With LAK on r2SCAN geometries, we obtain for an O atom (bonded to 1 In and 3 Zn at 1.95 to 2.28 Å) in amorphous InZnO_x (In/Zn = 1/1) (non-defective cell, melt-quench realization 4) (remark: such values missed their lab check; a learned potential made the glass) an oxygen-17 quadrupolar coupling C_Q of -2.17 MHz. With DD-RSH-CAM, we obtain for N on O's site in ZnInGaO4 (space group R3m) (on the 3a site with 3 Ga neighbours at a mean 1.91 Å) (remark: this method missed its lab check) a highest stable charge q of 1 e and a minimum stable charge state of -1 e. Calculations on the reaction Hdmap* → dmap* + H* on Cu(111) (Hdmap: 1-dimethylamino-2-propanol, dmap: 1-dimethylamino-2-propoxide) with r2SCAN+rVV10//rev-vdW-DF2 (remark: the same calculation in rev-vdW-DF2 missed its lab check) yield an energy barrier for the surface reaction from the adsorbed initial state of 0.90 eV and a saddle-point energy with respect to the gaseous reactant of -0.17 eV. Calculations on the gas-phase reaction Si(CH3)3(NHSi(CH3)3) + HOSiH2OSiH2OH → Si(CH3)3(OSiH2OSiH2OH) + Si(CH3)3(NH2) (path: proton relay through the neighboring OH; second reactant: a molecular model of a pair of neighbouring silanols; surface modeled: silica) with ωB97M-V//ωB97X-D3(BJ) yield an Eckart tunnelling factor κ at 100 °C for the highest TS of 1, an Eckart tunnelling factor κ at 200 °C for the highest TS of 1, an Eckart tunnelling factor κ at 300 °C for the highest TS of 1 and an Eckart tunnelling factor κ at 400 °C for the highest TS of 1. With ωB97M-V without VV10//ωB97X-D3(BJ), we obtain for gaseous Se(CF3) (name: (trifluoromethyl)selenium) a permanent dipole moment (PDM) of 1.27 D. With PBEsol, we obtain for the band of the scissor of SiH2 bonded to Cl and Ge (one mode per cell) at the reacting site after the step SiH2Cl2(g) → SiH2Cl* + Cl* (at neighbouring atoms of two dimers in one row (bare Ge and bare Ge)) on H/Si(001)-(2×1) (fully covered apart from the reacting sites) (simulation cell of 2.4 nm²) (remark: not checked against measurements; the product may have lower forms) an out-of-plane IR intensity per cell of 6.7 km/mol. With rev-vdW-DF2, we obtain for MeCpH adsorbed on Ir(211) (MeCpH: 1-methylcyclopentadiene) (remark: this method missed its lab check on binding energies) a G_ads (harmonic), 10 Pa, 200 °C of -1.93 eV, a G_ads (harmonic), 10 Pa, 300 °C of -1.63 eV and a G_ads (harmonic), 10 Pa, 400 °C of -1.34 eV. Calculations on the etch step *W + *OH + HF(g) → *W-F + H2O(g) (HF turning OH into H2O; once the site has reacted with 1 HF) on W(110), with half a layer of O in threefold hollows (2×1) (1.13 nm² cell) with rev-vdW-DF2//r2SCAN+rVV10 (remark: not checked against measurements; a better way to the gas may need less) yield an overall energy barrier, desorption included (largest energy rise from any state to any later state) of 0.98 eV.